First-principles data

| Crystal | Symmetry | Case | Functional | Remark | Result |
|---|---|---|---|---|---|
| AuGa5Te8 | #111 | - | PET-OMat-S (machine-learned potential) | - | formation energy -0.30 eV atom⁻¹ |
| In2B2As3Sb | #8 | - | MACE-MPA-0 (machine-learned potential) | doubtful: it relaxed to a cell whose proportions differ from the given one's by over 8% | volume per atom 21.6 Å^3/atom |
| Ru2CoNi | #187 | - | PBEsol+DMFT | - | largest long-lived d-shell local moment in the paramagnetic state 0.479 Bohr magnetons; maximum instantaneous local moment of a d shell 1.604 Bohr magnetons |
| ordered In0.5Ga0.5As (100) surface | #115 | 18.7 Å thick film | AM05 | doubtful: it includes the strain energy of another functional's geometry | surface energy γ 0.54 J/m² |